We ran r²SCAN+rVV10 on BaFe2O4 (P6322) and found that its largest atomic moment is 3.43 μB, its magnetisation is 0.00 T and its lead of parallel spins over the best other order is -508 meV per magnetic atom. As measured, BaFe2O4 (Cmc21) has an ordered moment of 4.58 μB (for Fe).
When KPb3B3O14S2 (P3) is calculated with r²SCAN+rVV10, the volume is 15 Å³ per atom.
When rubidium ferrite (Pna2_1) is calculated with r²SCAN+U, the formation energy is -1.8 eV per atom.
When LiClO4 (Pnma) is calculated with DFT-HSE06, the magnetic moment is 0.0 μB per atom.
When Bi3K2Te6 (C2/m) is calculated with DFT-r2SCAN, the density is 5.60 g/cm³, the energy above competing phases is 64 meV/atom, the cohesive energy is 2.55 eV/atom and the states at Fermi level is 0.74 per eV per atom.
When MgFeF6 (C2) is calculated with r²SCAN+U, the formation energy is -2.7 eV per atom.
We ran DFT-r2SCAN on Fe3Co6Si3O16 (C2) and found that its volume is 10 Å³ per atom.
When ZnNa2SiS4 (Pc) is calculated with r²SCAN+rVV10, the magnetic moment is 0.0 μB per atom.